Calculations on L12 TaCo₃ [Pm-3m, No. 221] with AM05 yield a density of states within about 0.2 eV of the Fermi level of 1.013 states/eV per atom and a mean Fermi velocity of 2.491 10⁵ m/s. Calculations on rhombohedral ZnSnAs₂ [R3m, No. 160] with DFT (PBEsol) yield a density of states within about 0.2 eV of the Fermi level of 0.084 states/eV per atom. With WC, we obtain for cubic AuAg₂In [Fm-3m, No. 225] a density of states within about 0.2 eV of the Fermi level of 0.258 states/eV per atom and a mean Fermi velocity of 13.69 10⁵ m/s. With PBEsol+SOC, we obtain for AuCuSn2 [P-3m1] (+1.2% uniaxial strain along [0001]) a density of states within about 0.2 eV of the Fermi level of 0.324 states/eV per atom and a mean Fermi velocity of 11.14 10⁵ m/s.